crystal & space group & system & functional & remark & net spin moment of the cell [μB] & largest spin moment on one atom [μB] \\
\hline
Ag2CuAsO4 & P1 & Hg substituting for Ag (8-fold site), 1 in 10 & DFT (PBEsol) & doubtful: the moment doesn't fit the electron count, so bands are partly filled on this k-mesh & 0.834 & 0.181 \\